Calculated properties

r2SCAN+rVV10 gives a 3-atom Fe cluster on bare TaC(100) (lowest flat-lying form) a shortest Fe-Fe internuclear distance in the cluster of 2.33 angstrom, a shortest interatomic distance to C in the surface of 1.84 angstrom, a net atomic charge summed over the cluster, Bader method of 0.38 e, a Σm_Hirshfeld over the cluster atoms (spin only) of 9.1 Bohr magnetons and an adhesion energy from a single-point free-cluster reference at the supported geometry (positive if bound) of 7.48 eV.